Computed values

Crystal; Case; Functional; Remark; Stable charge across the gap of Si0.75Ge0.25 [e]
regular Si-Si bond with added H and F near the interface of SiO2 on Si0.75Ge0.25(001) strained to Si; 1.6 Å into the Si0.75Ge0.25 from interface 1; TASK; "one site in one model; shallow levels aren't counted; its depth differs with its charge"; 0.00